First-principles data

| compound | symmetry | system | functional | remark | result |
|---|---|---|---|---|---|
| Cd4GeSiO8 | P2/m, no. 10 | +0.8% biaxial strain in the (010) plane | HSE06 | doubtful: two programs disagree under PBEsol | mh* (harmonic average over directions) 1.822 m0 |
| TlGaF6 | R-3 | - | TASK | doubtful | mh* (harmonic average over directions) 2.926 m0 |
| In2Al3PAs4 | Imm2 | - | TASK | - | mh* (harmonic average over directions) 0.266 m0 |
| In3Al2P5 | R3m | -3% biaxial strain in the (11-20) plane | LDA | - | mh* (harmonic average over directions) 0.244 m0 |
| MgC4O4 | I4_1/amd, no. 141 | - | PBEsol | - | mh* (harmonic average over directions) 3.013 m0 |
| Ca5S4Se | C2/m, no. 12 | +1.5% shear strain between [001] and [010] | r2SCAN | - | mh* (harmonic average over directions) 0.558 m0; strain-induced change in total energy 0.798 meV atom⁻¹; shear stress σs 0.720 GPa |
| KScSSe | R3m | - | PBEsol+SOC | - | mh* (harmonic average over directions) 0.406 m0 |
| HfSiO4 | I41/amd | - | GLLB-SC | - | mh* (harmonic average over directions) 2.431 m0 |
| orthorhombic ZnGeN2 | Pna2_1, no. 33 | +2% uniaxial strain along [001], other dimensions held | PBEsol+D3(BJ) | - | mh* (harmonic average over directions) 0.464 m0 |
| Al2Ti2O7 | C2/c | at 6 GPa | TPSS | doubtful | mh* (harmonic average over directions) 2.925 m0 |
| Cu4CdSi2S7 | C2, no. 5 | - | r2SCAN | - | mh* (harmonic average over directions) 0.595 m0 |
| AgGaS2 | P3m1, no. 156 | -3% uniaxial strain along [11-20] | GLLB-SC | - | mh* (harmonic average over directions) 0.700 m0 |
| CoCu3C6N6 | P-31m, no. 162 | - | r2SCAN | doubtful: two programs disagree under PBEsol | mh* (harmonic average over directions) 1.853 m0 |
| HfZr3O8 | P1 | - | r2SCAN | - | mh* (harmonic average over directions) 1.903 m0 |
| PbNiC2O6 | R-3m, no. 166 | - | HSE06 | - | mh* (harmonic average over directions) 1.644 m0; largest on-site spin moment 1.778 μB |
| CuAgGa2S3Te | Cm, no. 8 | - | HSE06 | doubtful | mh* (harmonic average over directions) 0.428 m0 |
| Ga3Se2S | P3m1, no. 156 | - | TASK | - | mh* (harmonic average over directions) 0.555 m0 |
| C18H8N4O2 | C2/m | at 2 GPa | rVV10 | - | mh* (harmonic average over directions) 1.696 m0 |
| RbKNaSb | P63mc | - | r2SCAN | - | mh* (harmonic average over directions) 0.774 m0; modulus of rigidity (Hill average) 9.22 GPa; polycrystalline Young's modulus (Hill) 22.82 GPa; energy per atom referenced to the P-3m1 structure 4.49 meV atom⁻¹; Poisson's ratio (Voigt–Reuss–Hill average) 0.238 |
| Ba3SrPb2O8 | Amm2 | on the lattice of Ba3SrSn2O8 | r2SCAN | doubtful | mh* (harmonic average over directions) 0.572 m0 |
| Ga5AlP2Sb4 | C2, no. 5 | -1.6% biaxial strain in the (001) plane | r2SCAN | - | mh* (harmonic average over directions) 0.155 m0; strain-induced change in total energy 4.713 meV atom⁻¹; average in-plane stress (tensile positive) -1.821 GPa |
| Na2AuCoO4 | Pm, no. 6 | - | r2SCAN | - | mh* (harmonic average over directions) 4.862 m0; largest on-site spin moment 1.678 μB |
| Bi4Te3S3 | Cm, no. 8 | - | r²SCAN+D3(BJ) | - | mh* (harmonic average over directions) 0.314 m0 |
| BeGePSb | Cc, no. 9 | - | LMBJ | - | mh* (harmonic average over directions) 0.209 m0 |